Calculated properties

Compound & Space group & System & Theory & Result \\
\hline
magnesium germanium nitride (MgGeN2) & R-3m, #166 & -0.5% uniaxial strain along [1-100] & PET-OMat-S+D3(BJ) (machine-learned potential) & volume 9 Å³ per atom \\
MoTlF6 & Fm-3m, #225 & - & DFT-PBEsol & magnetic moment 0.1 μB per atom \\
Cu2Al3 & P-3m1, #164 & +2.4% uniaxial strain along [1-100], other dimensions held & DFT-PBEsol & density of states within about 0.2 eV of the Fermi level 0.284 states/eV per atom; energy relative to the unstrained cell 4.463 meV/atom; uniaxial stress, positive in tension 4.094 GPa \\
K2UO4 & I4/mmm & - & r2SCAN+D3(BJ) & lowest optical phonon at the zone centre (negative if imaginary) 102.9 cm⁻¹; mean electronic relative permittivity 3.579; long-wavelength refractive index (mean over directions) 1.892; birefringence (extraordinary less ordinary index) -0.241 \\